Computed values

formula, symmetry, functional, remark, energy of formation [eV/atom], experiment
Zn2OS, I-42d, MACE-MPA-0+D3(BJ) (machine-learned potential), -, -1.17, -
Tl2Se5, I4/m, PBEsol, -, -0.06, -
Ni2STe, P-4m2, r²SCAN-L, -, -0.28, -
TaNb2Pt3Al6, Cmmm, AM05, -, -0.62, -
In4Al3P4Sb3, R3m, r²SCAN, -, -0.33, -
YPdCdGe2, I-4m2, r²SCAN, -, -0.59, -
HfPt8, I4/mmm, r²SCAN+SOC, -, -0.53, -
Pb2HgSeS2, C2/c, HSE06, -, -0.42, -
Co2ZrGe2, I4/mmm, r²SCAN+rVV10, -, -0.45, -
ordered Ga1.5Al0.5NSb, P3m1, rVV10, doubtful: it includes the strain energy of another functional's geometry, -0.30, -
Cu2FeI4, I-42m, MACE-MPA-0 (machine-learned potential), -, -0.26, -
V3Re2WP6, P-31m, PBEsol, -, -0.66, -
ordered Zn0.75Cd0.25O, Pm-3m, r²SCAN, -, -1.36, -
Rb2CaMgF6, Fm-3m, PBEsol, -, -3.36, -
Ca2MnTeO6, Fm-3m, HSE06, not the ground state, -2.05, -
B5N2P2Sb, R3m, r²SCAN, -, 0.16, -
CaZnSi2, R-3m, r²SCAN-L, -, -0.06, -
ordered CaAuAs0.5P0.5, C2/m, r²SCAN, -, -1.00, -
BaAgP, P63/mmc, PET-OMAD-S (machine-learned potential), -, -0.74, -
W3Mo2Ru, P4/mmm, PET-OMAD-S (machine-learned potential), -, 0.10, -
Ca2Fe3CoSi2P2, C2, MACE-MPA-0 (machine-learned potential), -, -0.70, -
Ag6In, C2/m, PET-OMAD-S (machine-learned potential), -, -0.03, -
Pt3Zn, P-6m2, r²SCAN, -, -0.27, -
ordered TaW0.5Mo0.5C2, Amm2, r²SCAN+SOC, -, -0.25, -
CsI3, R-3m, r²SCAN, -, -1.11, "CsI3 (orthorhombic, Pnma): formation enthalpy -0.935 eV/atom"
MoWReS5Te, Cm, rVV10, -, -0.62, -
TiMo2GaC2, P6_3/mmc, PBEsol, -, -0.53, -
Zr2AuP, Amm2, AM05, -, -0.92, -
La4Pt2Cu3Ag3, Fmm2, rev-vdW-DF2, doubtful: it includes the strain energy of another functional's geometry, -0.49, -
AgTlSnClF5, P1, LDA, doubtful: it includes the strain energy of another functional's geometry, -1.94, -
CuAl5, P-62m, MACE-MPA-0 (machine-learned potential), -, 0.01, -
Mo2Ru3Cu2Rh, Amm2, LDA, doubtful: it includes the strain energy of another functional's geometry, 0.05, -